{"compound": "hexagonal YFeO3", "space_group": "#185", "experiment": "YFeO3 (perovskite, Pnma): density = 5.667 g/cm³ (from unit-cell volume)", "method": "r2SCAN+U", "theoretical density [g/cc]": 5.11, "decomposition energy (negative if stable) [meV atom⁻¹]": 25}
{"compound": "Th3Pd5-type Y3Si5", "method": "r²SCAN", "theoretical density [g/cc]": 4.26, "decomposition energy (negative if stable) [meV atom⁻¹]": 19, "cohesion energy [eV per atom]": 5.17, "density of states at the Fermi level [per eV per atom]": 0.34}
{"compound": "monoclinic Si15As11", "space_group": "#10", "method": "r²SCAN", "theoretical density [g/cc]": 3.17, "decomposition energy (negative if stable) [meV atom⁻¹]": 29, "cohesion energy [eV per atom]": 3.98}
{"compound": "tetragonal Mo2B", "space_group": "#87", "experiment": "Mo2B (I4/mcm): density = 9.3 g/cm³", "method": "r²SCAN", "theoretical density [g/cc]": 9.23, "decomposition energy (negative if stable) [meV atom⁻¹]": 16, "cohesion energy [eV per atom]": 6.13, "density of states at the Fermi level [per eV per atom]": 0.66}
{"compound": "delafossite CuInO2", "space_group": "#166", "method": "r2SCAN+U", "theoretical density [g/cc]": 6.37, "decomposition energy (negative if stable) [meV atom⁻¹]": 10}
{"compound": "rhombohedral LuAgZn2Te4", "space_group": "#160", "method": "r2SCAN+rVV10", "theoretical density [g/cc]": 6.57, "decomposition energy (negative if stable) [meV atom⁻¹]": 26, "cohesion energy [eV per atom]": 3.38}
{"compound": "triclinic AlSi", "space_group": "#2", "method": "r²SCAN", "theoretical density [g/cc]": 2.29, "decomposition energy (negative if stable) [meV atom⁻¹]": 138, "cohesion energy [eV per atom]": 3.99, "density of states at the Fermi level [per eV per atom]": 0.02}
{"compound": "LiReC", "space_group": "F-43m", "method": "r²SCAN", "theoretical density [g/cc]": 11.50, "decomposition energy (negative if stable) [meV atom⁻¹]": 557, "cohesion energy [eV per atom]": 5.10, "density of states at the Fermi level [per eV per atom]": 0.18}
{"compound": "orthorhombic ScVB3", "space_group": "#63", "method": "r²SCAN", "theoretical density [g/cc]": 4.46, "cohesion energy [eV per atom]": 6.26, "density of states at the Fermi level [per eV per atom]": 0.38}
{"compound": "cubic LiBe", "space_group": "#227", "method": "r²SCAN", "theoretical density [g/cc]": 1.19, "decomposition energy (negative if stable) [meV atom⁻¹]": 241, "cohesion energy [eV per atom]": 2.45, "density of states at the Fermi level [per eV per atom]": 0.31}
{"compound": "rhombohedral La6Ni6P16S", "space_group": "#160", "method": "r²SCAN", "theoretical density [g/cc]": 5.37, "decomposition energy (negative if stable) [meV atom⁻¹]": 71, "cohesion energy [eV per atom]": 4.77, "density of states at the Fermi level [per eV per atom]": 0.13}
{"compound": "YZrPd6", "space_group": "P63/mmc", "method": "r²SCAN", "theoretical density [g/cc]": 10.25, "decomposition energy (negative if stable) [meV atom⁻¹]": 26, "cohesion energy [eV per atom]": 5.16, "density of states at the Fermi level [per eV per atom]": 0.17}
{"compound": "tetragonal ZnGa2GeP4", "space_group": "#82", "method": "r²SCAN", "theoretical density [g/cc]": 4.15, "decomposition energy (negative if stable) [meV atom⁻¹]": 8, "cohesion energy [eV per atom]": 3.47}
{"compound": "orthorhombic Cs2CuVTe3S", "space_group": "#29", "method": "r²SCAN", "theoretical density [g/cc]": 4.32, "decomposition energy (negative if stable) [meV atom⁻¹]": 55, "cohesion energy [eV per atom]": 3.32}
{"compound": "CsAuP", "space_group": "Cmce", "method": "r2SCAN+rVV10", "theoretical density [g/cc]": 6.64, "decomposition energy (negative if stable) [meV atom⁻¹]": -34, "cohesion energy [eV per atom]": 3.30}
{"compound": "HP3-SiS2", "experiment": "SiS2 (Ibam): cohesive energy = 4.21 eV per atom (heats of formation); SiS2 (orthorhombic, Ibam): density = 2.04 g/cm³", "method": "r²SCAN", "theoretical density [g/cc]": 2.28, "decomposition energy (negative if stable) [meV atom⁻¹]": 22, "cohesion energy [eV per atom]": 4.26}